Simulation summary

InGaAl8P8Sb2 (C2) by r2SCAN+D3(BJ) (remark: doubtful: it includes the strain energy of another functional's geometry) => excess enthalpy over a mechanical mixture of Imm2 InAl4P4Sb and Imm2 GaAl4P4Sb 1.198 meV atom⁻¹